amorphous InGaZnO4 (a-InGaZnO4), O atom (bonded to 2 In, 1 Ga and 1 Zn; 3.47 Å from the defect) at interstitial H (charge +1; as a hydroxyl; nearest metals Ga at 2.3 Å, In at 2.7 Å, In at 2.8 Å, Ga at 2.8 Å and In at 3.0 Å) by HSE06 on r2SCAN geometries (remark: such values missed their lab check; a learned potential made the glass) => electric quadrupole coupling constant C_Q of the O-17 nucleus -2.02 MHz
alpha-quartz SiO2 (P3221), Sn on Si's site next to a vacancy of O, charge +1, spin 1/2, about C1 symmetry, nucleus: Sn with 3 O at 1.93 to 1.95 Å, part of the defect and with the most spin by HSE06 hybrid DFT (remark: this charge is never the stable one; the isotropic part lacks core polarization) => principal ¹¹⁹Sn hyperfine coupling constant of smallest magnitude -12741 MHz, intermediate-magnitude principal value of the ¹¹⁹Sn hyperfine tensor -12758 MHz, principal ¹¹⁹Sn hyperfine coupling constant of largest magnitude -13827 MHz